According to optB88-vdW//r²SCAN+rVV10, the reaction Mo(CO)6 → Mo(CO)5* + CO* at a full inhibitor layer of thiophene (bound by thiophene → C4H3S* + ½ H2; 3.9 per nm²) on bare (100) face of TiN (1.78 nm² surface unit cell) (remark: not checked against measurements; from a constrained structure, not a true saddle; the inhibitors move aside, over an unknown barrier) has an E_TS relative to the separated reactants of 2.05 eV and an inhibitor-induced shift in transition-state energy (inhibited minus uninhibited surface, each at its best site) of 2.87 eV.
At the optB88-vdW//r²SCAN+rVV10 level, the reaction O-H* + ZrCp(NMe2)3 → O-Zr(C5H5)(NMe2)2* + HNMe2 (ZrCp(NMe2)3 = (cyclopentadienyl)tris(dimethylamido)zirconium) at a full inhibitor layer of butanethiol (bound by BuSH + OH* → C4H9S* + H2O; 3.3 per nm²) on amorphous HfO2 with 6.7 OH per nm² (1.19 nm² cell) (remark: not checked against measurements; a surface atom is drawn up, over an unknown barrier; from a constrained structure, not a true saddle; one patch of a glass that a learned potential made) shows an E_TS relative to the separated reactants of 0.52 eV and an E_TS − E_IS, with the adsorbed state as initial state (IS) of 1.62 eV.
According to rev-vdW-DF2//r²SCAN+rVV10, the reaction Ru(EtCp)2 → C14H17Ru* + H* (by C-H scission; Ru(EtCp)2 = bis(ethylcyclopentadienyl)ruthenium) at a full inhibitor layer of acetone (bound by acetone → C3H5O* + ½ H2; 4.4 per nm²) on clean Ru(0001) (1.57 nm² surface unit cell) (remark: not checked against measurements; a spectator ligand has slipped on or left its metal; an unconfirmed saddle; the inhibitors move aside, over an unknown barrier) has an E_TS relative to the separated reactants of 2.39 eV, an E_TS − E_IS, with the adsorbed state as initial state (IS) of 3.08 eV and an inhibitor-induced shift in transition-state energy (inhibited minus uninhibited surface, each at its best site) of 4.23 eV.
At the optB88-vdW//r²SCAN+rVV10 level, the reaction Ru(EtCp)(dmpd) → C14H19Ru* + H* (by C-H scission; Ru(EtCp)(dmpd) = (2,4-dimethylpentadienyl)(ethylcyclopentadienyl)ruthenium) at a full inhibitor layer of acetylacetone (enol) (bound by Hacac → C5H7O2* + ½ H2; 2.7 per nm²) on bare Cu(111) (1.48 nm² cell) (remark: not checked against measurements; an unconfirmed saddle; the inhibitors move aside, over an unknown barrier) shows an E_TS relative to the separated reactants of 1.54 eV, an E_TS − E_IS, with the adsorbed state as initial state (IS) of 2.35 eV and an inhibitor-induced shift in transition-state energy (inhibited minus uninhibited surface, each at its best site) of 1.35 eV.
At the optB88-vdW//r²SCAN+rVV10 level, the reaction HfCp(NMe2)3 → Hf(C5H5)(NMe2)2* + NMe2* (HfCp(NMe2)3 = (cyclopentadienyl)tris(dimethylamido)hafnium) at a full inhibitor layer of 1-octanethiol (bound by OctSH → C8H17S* + ½ H2; 6.1 per nm²), less one molecule per cell, on clean W(110) (1.48 nm² surface unit cell) (remark: not checked against measurements; from a constrained structure, not a true saddle; the inhibitors move aside, over an unknown barrier) shows an E_TS relative to the separated reactants of 8.84 eV, an E_TS − E_IS, with the adsorbed state as initial state (IS) of 9.65 eV and an inhibitor-induced shift in transition-state energy (inhibited minus uninhibited surface, each at its best site) of 11.08 eV.
According to rev-vdW-DF2//r²SCAN+rVV10, the reaction [C4H12NSi]* + CoCp(CO)2 → [C4H12NSi]Co(C5H5)(CO)* + CO (CoCp(CO)2 = dicarbonyl(cyclopentadienyl)cobalt) at a full inhibitor layer of bis(dimethylamino)dimethylsilane (bound by SiMe2(NMe2)2 + H* → SiC4H12N* + C2H7N; 2.1 per nm²), less one molecule per cell, on amorphous SiO2 with 4.1×10¹⁴ OH/cm² (1.45 nm² surface unit cell) (remark: not checked against measurements; one patch of a glass that a learned potential made; the reference layer relaxed to a lower form; the slab has a lower form) has an E_TS relative to the separated reactants of 1.36 eV, an E_TS − E_IS, with the adsorbed state as initial state (IS) of 1.95 eV, a reaction energy from the separated reactants to the adsorbed products of 1.20 eV and a reaction energy between isolated reactants and isolated products of 1.34 eV.
According to rev-vdW-DF2//r²SCAN+rVV10, the reaction Hf(NMe2)4 → C8H23HfN4* + H* (by C-H scission; Hf(NMe2)4 = tetrakis(dimethylamido)hafnium) at a full inhibitor layer of butanethiol (bound by BuSH → C4H9S* + ½ H2; 6.5 per nm²), less one molecule per cell, on bare (110) face of NiAl (0.92 nm² surface unit cell) (remark: not checked against measurements; a lower path may exist; a surface atom is drawn up, over an unknown barrier; from a constrained structure, not a true saddle; the reference layer relaxed to a lower form) has an E_TS relative to the separated reactants of 3.94 eV, an E_TS − E_IS, with the adsorbed state as initial state (IS) of 4.68 eV and an inhibitor-induced shift in transition-state energy (inhibited minus uninhibited surface, each at its best site) of 5.07 eV.